{"formula": "Pnma Sb2Se3(100) on I-42d AgAlSe2(101)", "xc": "r2SCAN+rVV10", "interface separation energy [J m⁻²]": 0.264, "minimum distance across the interface d_min [Å]": 2.49, "dipole potential step across the interface [eV]": -0.806}
{"formula": "P6₃/mmc Sr(0001)/Fm-3m BaF₂(111)", "xc": "r2SCAN+rVV10", "remark": "this method failed a lab check: work of separation", "interface separation energy [J m⁻²]": 0.655}
{"formula": "Pnma SrZrO₃(001)/Pnma LaLuO₃(100)", "xc": "r2SCAN+rVV10", "interface separation energy [J m⁻²]": 2.87, "minimum distance across the interface d_min [Å]": 2.10, "dipole potential step across the interface [eV]": 0.0951}
{"formula": "Fddd Sc₂S₃(001)/Pnma Ca₂Ge(011)", "xc": "r2SCAN+rVV10", "interface separation energy [J m⁻²]": 1.55, "minimum distance across the interface d_min [Å]": 2.62, "dipole potential step across the interface [eV]": 2.26}